First-principles data

When Al3Fe8 (C2/m, No. 12) is calculated with r2SCAN, the shear modulus is 63 GPa and the Young's modulus is 165 GPa.
We ran r2SCAN on the (1 0 5) facet of Ho5AsS4 (Immm, No. 71) and found that its work function is 2.45 eV.
When VMnCuO4 (Cmcm, No. 63) is calculated with r2SCAN, the largest atomic moment is 4.09 μB, the magnetisation is 0.00 T and the lead of parallel spins over the best other order is -16 meV per magnetic atom.
When Pt3Ce3Sb4 (I-43d) is measured, the band gap is 0.08 eV. When Pt3Ce3Sb4 (I-43d, No. 220) is calculated with HSE06, the calculated least direct gap is 0.85 eV and the calculated band gap with spin-orbit coupling is 0.57 eV.
We ran an optimally tuned hybrid (PBE-based, with a spin-orbit correction) on SrB4O7 (Pmn21) and found that its calculated excess of the least direct gap over the band gap, by the optimally tuned hybrid is 0.36 eV.
We ran RPBE on the (110) surface of B2 ZrCo (Pm-3m) and found that its adsorption energy of C by RPBE is 0.81 eV.
When CdMgSe2 (I-42d, No. 122) is calculated with r2SCAN+U, scaled to measurement, the energy of Mn²⁺'s emission from r2SCAN+U is 2.28 eV.
When Ni5SrP2 (Immm, No. 71) is calculated with r2SCAN, the density is 6.79 g/cm³, the energy above competing phases is 45 meV/atom, the cohesive energy is 4.54 eV/atom and the states at Fermi level is 0.65 per eV per atom.
When inverse Heusler RuMn2Si is calculated with r2SCAN, the net moment is 0.50 μB/atom.
We ran r2SCAN on Sc5Te4Se (C2/m, No. 12) and found that its density is 5.52 g/cm³, its energy above competing phases is 64 meV/atom, its cohesive energy is 4.56 eV/atom and its states at Fermi level is 0.51 per eV per atom.
We ran r2SCAN+rVV10 on Li3SbS4 (Pmn21) and found that its density is 2.61 g/cm³, its energy above competing phases is -22 meV/atom and its cohesive energy is 3.48 eV/atom.
We ran PET-OMAD, anharmonic (SCPH), on a structure that the potential relaxed and DFT didn't on antiperovskite Ca3SbN (temperature: 300) and found that its lowest static frequency in the superlattice at 300 K by SCPH in a learned potential is 57 cm⁻¹, its static frequency of the softest mode that doubles the cell at 300 K by SCPH in a learned potential is 72 cm⁻¹, its static frequency of the lowest optical mode at Γ, if it's polar, at 300 K by SCPH in a learned potential is 115 cm⁻¹, its anharmonicity σ, with zero-point motion, at 300 K by SCPH in a learned potential is 0.20, its vibrational free energy at 300 K by SCPH in a learned potential is -9.4 meV per atom and its temperature from which it is stable by SCPH in a learned potential is 0.0 K.
We ran a fit to the RPA's screening (on r2SCAN's bands) on TiZrPb2O6 (P4mm, No. 99) and found that its inverse range of the screening is 1.38 Å⁻¹.
When Sb2S3 (R-3m) is calculated with HSE06+D3, the net moment is 0.00 μB/atom.
When Sn2Sm2O7 (P21/c, No. 14) is calculated with r2SCAN, the volume is 13.6 Å³/atom.
When BiPd2Sr2 (Immm, No. 71) is calculated with r2SCAN, the density is 7.58 g/cm³, the energy above competing phases is 56 meV/atom, the cohesive energy is 3.59 eV/atom and the states at Fermi level is 0.45 per eV per atom.
We ran r2SCAN on a dilute Cu dopant in Zr5BN4 (I4/m, No. 87) and found that its heat of solution of Cu is 1.69 eV, its heat of solution of Cu at saturation is 1.86 eV, its change of volume by one atom of Cu is 5.9 Å³ and its excess of the heat at saturation over that from the element is 0.18 eV.
We ran r2SCAN on interstitial O in Mn5GeSi2 (Amm2, No. 38) and found that its binding energy of one added O atom is 2.51 eV, its volume that one added O atom takes up is 4.7 Å³ and its change of the cell's net moment with one O atom added is 0.74 μB.
When Zn9Pt2Nd (I41/amd, No. 141) is calculated with r2SCAN (remark: 4f moments left out), the net moment is 0.00 μB/atom.
When Cd4TeSe3 (Pmm2) is calculated with DD-r2SCANH with spin-orbit coupling, the calculated band gap is 1.47 eV.
We ran r2SCAN on a neutral La vacancy in LaO3 (Cmcm, No. 63) and found that its change of the net moment by a vacancy is 1.38 μB.
When La6Ge3N2 (I4/mmm, No. 139) is calculated with r2SCAN, the net moment is 0.00 μB/atom.
We ran B3LYP on ZnMg26Se27 (Fm-3m, No. 225) and found that its energy of formation is -1.42 eV/atom.
We ran HSE06 on AlZnLa3S7 (P63, No. 173) and found that its calculated least direct gap is 3.53 eV and its calculated band gap with spin-orbit coupling is 3.25 eV.
When MoW5 (Cmmm, No. 65) is calculated with r2SCAN, the density is 17.71 g/cm³, the energy above competing phases is 8 meV/atom, the cohesive energy is 7.57 eV/atom and the states at Fermi level is 0.39 per eV per atom.
We ran r2SCAN on BiCdSb (P1, No. 1) and found that its net moment is 0.00 μB/atom.
When Lu2Cu2O5 (Pna21) is calculated with HSE06, the calculated band gap is 3.62 eV.
When MnLi6Cl8 (Fm-3m, No. 225) is calculated with r2SCAN+U, the largest atomic moment is 4.48 μB, the magnetisation is 0.00 T and the lead of parallel spins over the best other order is -1 meV per magnetic atom.
When the (110) surface of CoV3O8 (Iba2) is calculated with r2SCAN+U, the adsorption energy of H on an anion is -0.90 eV.
We ran HSE06 on GaSmTe2 (P21/m, No. 11) (remark: 4f levels left out) and found that its calculated band gap is 1.28 eV.
When the (011) surface of Ba6Au3Sb (Amm2) is calculated with r2SCAN, the surface energy is 0.39 J/m2.
We ran r2SCAN+U on MgFeSiO4 (Pnma) and found that its volume is 10.7 Å³/atom.